{"formula": "bare Ru(0001)", "case": "reaction HfCl4 → HfCl3* + Cl* at a full inhibitor layer of ethanol (bound by EtOH → C2H5O* + ½ H2; 5.7 per nm²), 1.57 nm² cell, gas at 10 Pa", "xc": "transition-state theory on optB88-vdW//r2SCAN+rVV10", "remark": "not checked against measurements; a higher saddle may lie on the way; from a constrained structure, not a true saddle; the inhibitors move aside, over an unknown barrier; the top may be a constrained point on the way into the layer; with estimated vibrations", "log10 of the net rate per site in s⁻¹ at 150 °C, ignoring competing reactions": -2.6, "log10 of the net rate per site in s⁻¹ at 250 °C, ignoring competing reactions": -2.3, "log10 of the net rate per site in s⁻¹ at 350 °C, ignoring competing reactions": -2.0}
{"formula": "5-atom zinc nucleus on the clean monoclinic HfO2(-111) surface", "case": "lowest form found, unreacted with the surface", "xc": "r2SCAN+rVV10", "remark": "this method missed its lab check", "average adatom–adatom binding energy per atom of the cluster, isolated-adatom reference (positive = attractive) [eV]": 0.29, "energy to remove one atom from the cluster as an isolated adatom [eV]": 0.46, "per-atom energy with the bulk metal as zero [eV]": 0.86, "binding energy per atom relative to free atoms (positive = bound) [eV]": 0.83, "energy required to break up into separate 3- and 2-atom clusters on the surface [eV]": 0.59}
{"formula": "h-BN", "sg": "P63/mmc", "case": "interstitial Fe, with the pure elements as reservoirs", "xc": "r2SCAN+rVV10 with HSE06 band edges", "remark": "a lower state may be missing; not checked against measurements", "formation energy with the Fermi level at midgap [eV]": 3.62, "most stable charge state with the Fermi level at midgap [e]": 1}
{"formula": "a-In–Ga–Zn–O with cation ratio In:Ga:Zn = 4:1:1", "case": "In atom (bonded to 5 O; to 6 O without the defect; 3.98 Å from the defect) at an O vacancy holding two H (charge +2; as one H on metal and a hydroxyl; the missing O was bonded to 3 In and 1 Ga; nearest metals In at 2.2 Å, In at 2.2 Å, In at 2.3 Å, Ga at 2.4 Å and In at 3.1 Å)", "xc": "r2SCAN", "remark": "not checked against measurements; a learned potential made the glass; without the cell's charged background, about 0.2 eV higher per unit of positive charge; with the core hole its sign may differ", "initial-state In 1s core-level binding energy shift relative to the In average in the defect-free film [eV]": 0.19, "initial-state In 1s core-level shift (CLS) from the same atom's binding energy in the pristine structure [eV]": 0.10}
{"formula": "gaseous LuOF", "case": "name: fluorooxolutetium", "xc": "ωB97M-V without VV10//ωB97X-D3(BJ)", "remark": "not checked against measurements", "average static electronic dipole polarizability [Å3]": 5.46}
{"formula": "tetragonal (P42/nmc) HfO2 with Al on 12.5% of the cation sites and compensating vacancies on 3.12% of the O sites, with the dopants filling adjacent cation planes in turn, normal to the polar phase's c axis", "case": "stress-free, Hf28Al4O62 cell", "xc": "LDA", "remark": "not checked against measurements; the tetragonal cell is distorted, and is tetragonal only on average", "⟨ε_∞⟩": 4.86}
{"formula": "C2H4* on Al/Rh-terminated RhAl(110)", "case": "1.01 nm² cell", "xc": "optB88-vdW//rev-vdW-DF2", "remark": "not checked against measurements", "average E_ads at 1.0 adsorbates/nm², negative for exothermic adsorption [eV]": -1.03, "average E_ads at 2.0 adsorbates/nm², negative for exothermic adsorption [eV]": -1.05, "average E_ads at 3.0 adsorbates/nm², negative for exothermic adsorption [eV]": -0.98, "average E_ads at 4.0 adsorbates/nm², negative for exothermic adsorption [eV]": -0.93, "average E_ads at 4.9 adsorbates/nm², negative for exothermic adsorption [eV]": -0.81, "average E_ads at 5.9 adsorbates/nm², negative for exothermic adsorption [eV]": -0.77}
{"formula": "a-In–Ga–Zn–O with cation ratio In:Ga:Zn = 1:3:6", "case": "O atom (neighbours Ga at 1.89 Å (which has 4 O), Ga at 1.91 Å (4 O), Zn at 2.06 Å (5 O), Zn at 2.11 Å (4 O)), defect-free, quenched sample 1", "xc": "HSE06 ΔSCF on r2SCAN geometries", "remark": "not checked against measurements; a learned potential made the glass", "core-electron binding energy shift ΔCEBE of O 1s from the O mean in the defect-free film [eV]": 0.60}
{"formula": "TiF4 adsorbed on the bare (110) facet of Mo", "case": "coverage 0.89 per nm², intact", "xc": "r2SCAN+rVV10", "adsorbate net charge from Bader analysis [e]": -0.90, "work function shift upon adsorption [eV]": 0.38}
{"formula": "a-In–Ga–Zn–O with cation ratio In:Ga:Zn = 2:1:3", "case": "O atom (bonded to 3 In and 1 Zn at 2.07 to 2.37 Å), defect-free, quenched sample 2", "xc": "HSE06 on r2SCAN geometries", "remark": "such values missed their lab check; a learned potential made the glass", "nuclear quadrupole coupling constant C_Q of ¹⁷O [MHz]": 2.98}
{"formula": "a-InGaZnO4 obtained at a quenching rate of 3 K ps⁻¹", "case": "O atom (of a hydroxyl; neighbours Zn at 1.97 Å (which has 4 O), In at 2.12 Å (6 O); H at 0.971 Å; 0.97 Å from the defect) at interstitial H (charge +1; as a hydroxyl; nearest metals Zn at 2.4 Å, In at 2.7 Å, Zn at 2.9 Å, Ga at 3.0 Å and Zn at 3.0 Å), 1 eV broadening, energy scale calibrated to ZnO's measured peak", "xc": "LAK with a full core hole on r2SCAN geometries", "remark": "not checked against measurements; a learned potential made the glass; includes a lasting rearrangement of the glass", "O K-edge XANES peak height (absolute cross section, peak 1 of 3) [Mb]": 1.06, "O K-edge XANES peak height (absolute cross section, 2nd of 3 peaks) [Mb]": 1.02, "O K-edge XAS peak height (absolute cross section, 3rd of 3 peaks) [Mb]": 0.45}
{"formula": "monoclinic gallium oxide", "case": "substitutional phosphorus impurity at the oxygen site, charge 0, spin 1/2, on the O site with 3 Ga at a mean 1.91 Å, about Cs symmetry, nucleus: O with 4 Ga at 1.85 to 2.18 Å, 2.89 Å from the atom with the most spin", "xc": "HSE06", "remark": "this charge is never the stable one", "PAW-sphere p spin population of the atom [electrons]": 0.017}
{"formula": "the reaction NbCp(CO)4(g) + 2/3 Si3H8(g) → NbSi2(s) + 5/3 CH3CCH(g) + 4 CO(g) + 11/6 H2(g)", "xc": "optB88-vdW//rev-vdW-DF2", "remark": "this method missed its lab check, putting depositions too far uphill", "electronic energy change of the reaction, ΔE [eV]": 4.27, "reaction free energy at 200 °C with each gas at 1 bar [eV]": 0.16, "reaction free energy at 300 °C with each gas at 1 bar [eV]": -0.64, "reaction free energy at 400 °C with each gas at 1 bar [eV]": -1.42}
{"formula": "wurtzite GaN with 4.17% Ca and 4.17% Hf on the cation sublattice", "case": "stress-free, one quasi-random Ga44Ca2Hf2N48 cell, single domain", "xc": "PBEsol", "remark": "the same calculation in r2SCAN+rVV10 missed its lab check", "piezoelectric tensor component d33 [pm/V]": 4.2, "piezoelectric tensor component d31 [pm/V]": -2.0, "piezoelectric tensor component d15 [pm/V]": -3.6, "effective piezoelectric coefficient d33,f of a clamped film along c [pm/V]": 2.94}
{"formula": "cuprous oxide", "sg": "Pn-3m, cubic", "case": "substitutional strontium impurity at the copper site, with the pure elements as reservoirs", "xc": "r2SCAN with HSE06 band edges", "remark": "not converged with the cell's size; not checked against measurements", "formation energy with the Fermi level at midgap [eV]": -2.74, "most stable charge state with the Fermi level at midgap [e]": 1}
{"formula": "amorphous In-Zn-O with In:Zn = 1:2", "case": "O atom (bonded to 2 In and 2 Zn; 3.31 Å from the defect) at interstitial H (charge -1; as a hydroxyl; nearest metals In at 2.6 Å, Zn at 2.7 Å, In at 2.8 Å, Zn at 2.8 Å and Zn at 2.9 Å)", "xc": "r2SCAN", "remark": "such values missed their lab check; a learned potential made the glass; metals trap two of the electrons, and in HSE06 such forms are almost never as stable as charge +1; includes a lasting rearrangement of the glass", "nuclear quadrupole coupling constant C_Q of ¹⁷O [MHz]": -1.92, "EFG asymmetry parameter η": 0.67}
{"formula": "surface reaction Ta(NH)Br4(a) → TaNBr4(a) + H(a) on the N termination of ε-TaN(10-11)", "xc": "r2SCAN+rVV10//rev-vdW-DF2", "remark": "the same calculation in rev-vdW-DF2 missed its lab check", "E_TS − E_IS, with the adsorbed reactant as initial state [eV]": 1.06}
{"formula": "a-In–Ga–Zn–O with cation ratio In:Ga:Zn = 10:1:1", "case": "In atom (bonded to 5 O at 2.03 to 2.29 Å), defect-free, quenched sample 2", "xc": "r2SCAN with semicore states", "remark": "such values missed their lab check, which had only other elements; a learned potential made the glass", "indium-115 quadrupolar coupling C_Q [MHz]": 234}
{"formula": "borophosphosilicate glass with three B and two P to 14 Si (modelled as Si28B6P4O75)", "case": "reaction B-O + H2 → B-H + H-O of one molecule with one B-O bond, at one 1.36 Å bond picked for a low product, with the attacked B bonded to 3 O, and the leaving O to 1 B and 1 Si at an angle of 149° to the bond", "xc": "rev-vdW-DF2 on r2SCAN+rVV10 geometries", "remark": "barely checked against measurements; the glass is a bond-switching model; probably about 0.2 eV too low, to judge by coupled cluster on molecules", "E_TS (vs. free gas + empty glass) [eV]": 2.04, "reaction barrier measured from the molecule's most stable state beside the bond [eV]": 2.13}
{"formula": "β-silicon nitride", "case": "native nitrogen interstitial, charge -1, on the N site with 3 Si at 1.73 to 1.74 Å, atom: N with 1 N at 1.54 Å and 3 Si at 1.70 to 2.15 Å, part of the defect", "xc": "PBEsol ΔSCF on r2SCAN geometries", "remark": "such values missed their lab check", "N 1s XPS chemical shift vs. the mean of all nitrogen sites in the defect-free crystal [eV]": -0.71}
{"formula": "gas-phase reaction VHCl3 → VCl3 + H", "xc": "a collision-limit estimate on ωB97M-V//PBE0-D3(BJ)", "remark": "not checked against measurements; unsure, as CCSD(T) disagrees", "maximum possible log10 k∞ at 200 °C, k∞ in s⁻¹": -2.0, "maximum possible log10 k∞ at 300 °C, k∞ in s⁻¹": 1.1, "maximum possible log10 k∞ at 400 °C, k∞ in s⁻¹": 3.3}
{"formula": "Fe grown pseudomorphically on Ag(100)", "xc": "RPBE", "remark": "the same calculation in r2SCAN+rVV10 missed its lab check on wetting", "energy per atom to add ML 1, referenced to strain-free bulk metal (negative if wetting) [eV]": 1.45, "film growth energy per atom for monolayer 2, referenced to the relaxed bulk metal [eV]": -0.19, "film growth energy per atom for monolayer 3, referenced to the relaxed bulk metal [eV]": 0.05, "first-monolayer wetting energy per unit area relative to the bulk metal (negative = wetting) [J/m2]": 2.62, "energy released per atom on forming the first monolayer from free gas-phase atoms (positive if exothermic) [eV]": 2.82, "overlayer-to-subsurface energy difference per atom, E_sub − E_surf, for the first ML capped by one substrate layer [eV]": -0.56}
{"formula": "gas-phase cleavage of the parent ion MoI3⁺ into the fragment ion MoI2⁺ and atomic I", "xc": "ωB97M-V//ωB97X-D3(BJ)", "remark": "not checked against measurements; includes a large, rough spin-orbit shift", "dissociation energy D_0 [eV]": 2.22}
{"formula": "gaseous InMe2(NH2)⁻", "case": "doublet, anion of: amidodimethylindium", "xc": "ωB97X-D3(BJ)", "Hirshfeld charge of the indium atom [e]": 0.10, "Hirshfeld charge on each CH3 ligand [e]": -0.35, "q_Hirshfeld(NH2 ligand) [e]": -0.40, "Hirshfeld spin on In": 0.71, "unpaired spin population on each methyl ligand from Hirshfeld analysis": 0.1, "Hirshfeld spin density on the amido ligand": 0.09}